First-principles data

OH-terminated α-cristobalite SiO2(101) with 4.9 single Si-OH groups per nm², band of the O-H stretch of weakly hydrogen-bonded OH bonded to Si (the lower in wavenumber of 2 such; one mode per cell) at the reacting site before the step O-HfI3* + H2O → O-HfI2(OH)* + HI (earlier: HfI4 binds at O-H and loses I as HI), simulation cell of 1.6 nm² by DFT-PBEsol → mean bond distance of the stretching bonds 0.983 Å